* Mg₂Cd₃Te₅ in I-4m2, No. 119, +0.8% uniaxial deformation along [100]: r²SCAN static k value 9.2
* CaGe₄O₉ in C2, No. 5: r²SCAN static k value 11.7
* Mg₅S₂Te₃ in I-4m2, No. 119, +1.8% [110]/[001] shear strain: GGA-PBEsol static k value 8.0
* SrGaAlS₄ in P4/nbm, No. 125: GGA-PBEsol static k value 9.2
* Si₅GeS₁₂ in C2, No. 5: r²SCAN static k value 5.8
* RbK₂ReO₄ in I-4, No. 82, P = 15 GPa: r²SCAN static k value 6.0
* Al3BSbAs3 in Amm2: GGA-PBEsol (remark: doubtful) static k value 12.6
* KGeP in P6₃mc, No. 186: GGA-PBEsol (remark: doubtful) static k value 12.0
* MgHfIrIn in F-43m: PBEsol+D3(BJ)-ATM (remark: doubtful) static k value 32.7
* Na₂SnTeO₆ in R-3, No. 148: GGA-PBEsol static k value 26.5
* LiCdAlS₃ in Cm, No. 8: GGA-PBEsol static k value 7.9
* BeCdGeS3O in P1: GGA-PBEsol static k value 10.0